Crystal & Symmetry & Case & measured & Functional & Result \\
\hline
MgCd & P-6m2 & no spin & - & r2SCAN & density 5.29 g/cm³; cohesive energy 1.45 eV/atom; states at Fermi level 0.30 per eV per atom \\
Cr$_3$K$_2$Cl$_2$F$_6$ & P2$_1$/c & - & - & r²SCAN+U & density 3.03 g/cm³; energy above competing phases -5 meV/atom \\
MnCa$_3$O$_4$ & C2/m & - & - & r²SCAN+U & density 3.80 g/cm³; energy above competing phases 22 meV/atom \\
VHfI$_6$ & P$\bar{3}$1m & - & - & r²SCAN+rVV10 & density 5.52 g/cm³; energy above competing phases -10 meV/atom; cohesive energy 3.51 eV/atom \\
Ge(TeO3)2 & P21 & - & - & PBE & density 5.17 g/cm³; energy above competing phases 41 meV/atom; cohesive energy 4.19 eV/atom \\
NbOI$_2$ & C2 & - & - & PBE & density 4.75 g/cm³; energy above competing phases -40 meV/atom; cohesive energy 4.49 eV/atom \\
perovskite MnYO$_3$ & - & - & MnYO3 (hexagonal, P63cm): density 5.14 g/cm³ (single crystal) & r2SCAN & density 5.64 g/cm³; energy above competing phases -25 meV/atom; cohesive energy 6.20 eV/atom \\
LaMnC & P42/mmc & - & - & PBE & density 6.10 g/cm³; energy above competing phases 145 meV/atom; cohesive energy 5.35 eV/atom; states at Fermi level 0.49 per eV per atom \\
Sr$_3$Li$_4$Si$_2$N$_6$ & C2/m & - & - & r2SCAN & density 3.92 g/cm³; cohesive energy 4.39 eV/atom \\
SnPtTh & F$\bar{4}$3m & - & - & r2SCAN & density 11.55 g/cm³; energy above competing phases -110 meV/atom; cohesive energy 6.14 eV/atom \\
ScYLi$_3$Si$_3$ & P4/nmm & - & - & PBE & density 2.78 g/cm³; energy above competing phases 55 meV/atom; cohesive energy 3.85 eV/atom; states at Fermi level 0.30 per eV per atom \\
LiYF4 & I41/a & - & density 3.98 g/cm³ (single crystal, 300 K) & PBE & density 3.86 g/cm³; energy above competing phases -36 meV/atom; cohesive energy 5.50 eV/atom \\
IrHfSi & P2$_1$3 & - & - & PBE & density 12.19 g/cm³; energy above competing phases 386 meV/atom; cohesive energy 6.79 eV/atom; states at Fermi level 0.40 per eV per atom \\
Ru$_2$Sc & Fd$\bar{3}$m & - & - & r2SCAN & density 8.46 g/cm³; energy above competing phases 45 meV/atom; cohesive energy 5.90 eV/atom; states at Fermi level 0.80 per eV per atom \\
SnHgNiBa$_6$ & Immm & no spin & - & r2SCAN & density 5.22 g/cm³; cohesive energy 2.55 eV/atom; states at Fermi level 1.058 per eV per atom \\
Cs$_2$TeO$_3$ & P$\bar{3}$m1 & - & - & PBE & density 4.31 g/cm³; energy above competing phases 5 meV/atom; cohesive energy 3.67 eV/atom \\
CuPbO$_3$ & Cc & - & - & r2SCAN & density 8.80 g/cm³; cohesive energy 3.87 eV/atom; states at Fermi level 0.169 per eV per atom \\
LiMo3Te3 & P63/m & - & - & r2SCAN & density 6.08 g/cm³; energy above competing phases 14 meV/atom; cohesive energy 4.04 eV/atom \\
ScTe & Cmcm & - & ScTe (hexagonal, P63/mmc): density 5.65 g/cm³ (298 K) & PBE & density 4.70 g/cm³; energy above competing phases 66 meV/atom; cohesive energy 4.38 eV/atom; states at Fermi level 0.87 per eV per atom \\
perovskite-type Rh$_3$LaB & - & - & - & r2SCAN & density 9.86 g/cm³; energy above competing phases -38 meV/atom; cohesive energy 6.02 eV/atom; states at Fermi level 0.57 per eV per atom \\
CrB-type GaNd & - & - & - & PBE & density 6.70 g/cm³; energy above competing phases -30 meV/atom; states at Fermi level 0.99 per eV per atom \\
ScTlS$_2$ & P6$_3$/mmc & - & - & PBE & density 5.53 g/cm³; energy above competing phases -44 meV/atom; cohesive energy 4.45 eV/atom \\
TiGa$_2$Fe$_2$N$_5$ & P1 & - & - & r2SCAN & density 5.30 g/cm³; energy above competing phases 117 meV/atom; cohesive energy 4.95 eV/atom \\
Fe$_4$BaCsP$_4$ & P4/mmm & - & - & r2SCAN & density 4.96 g/cm³; energy above competing phases 15 meV/atom; cohesive energy 4.13 eV/atom; states at Fermi level 0.62 per eV per atom \\
RbLaS2 & R-3m & - & - & PBE & density 3.84 g/cm³; energy above competing phases -147 meV/atom; cohesive energy 4.69 eV/atom \\
Ge$_4$SbAsTe$_4$ & R$\bar{3}$m & - & - & r²SCAN+rVV10 & density 6.39 g/cm³; energy above competing phases 96 meV/atom; cohesive energy 3.19 eV/atom; states at Fermi level 0.04 per eV per atom \\
Al$_2$CaSbSe$_4$ & P$\bar{3}$m1 & - & - & r²SCAN+rVV10 & density 4.09 g/cm³; energy above competing phases 98 meV/atom; cohesive energy 4.04 eV/atom \\
CuMn$_2$Li$_5$P$_4$ & I$\bar{4}$ & - & - & r2SCAN & density 2.96 g/cm³; cohesive energy 3.27 eV/atom; states at Fermi level 0.225 per eV per atom \\
Be$_4$Ni$_2$Zr$_3$ & C2/m & - & - & r2SCAN & density 5.75 g/cm³; energy above competing phases 77 meV/atom; cohesive energy 4.88 eV/atom; states at Fermi level 0.67 per eV per atom \\
RuFeSr$_3$O$_7$ & I4mm & - & - & r²SCAN+U & density 5.59 g/cm³; energy above competing phases 39 meV/atom; states at Fermi level 0.08 per eV per atom \\
MgCr2B6 & Immm & - & - & r2SCAN & density 4.04 g/cm³; cohesive energy 5.33 eV/atom; states at Fermi level 0.41 per eV per atom \\
Fe$_2$Ba$_3$TeO$_9$ & P6$_3$mc & - & - & r²SCAN+U & density 6.40 g/cm³; energy above competing phases -44 meV/atom \\